Calculated properties

| formula | case | theory | remark | initial-state O 1s binding-energy shift (relative to its element's mean in the defect-free film) [eV] | initial-state O 1s binding-energy shift (relative to the same atom without the defect) [eV] |
|---|---|---|---|---|---|
| amorphous InGaZnO4 (cooled at 270 K/ps) | O atom (bonded to 1 In and 3 Ga; 2.94 Å from the defect) at interstitial H (charge -1; as H on metal; nearest metals Zn at 1.6 Å, In at 1.9 Å, Zn at 2.9 Å, In at 3.1 Å and Ga at 3.2 Å) | DFT-r2SCAN | not checked against measurements; a learned potential made the glass; usually not the lowest form at this charge; without the cell's charged background, about 0.2 eV higher per unit of positive charge; with the core hole its sign may differ | -0.04 | -0.01 |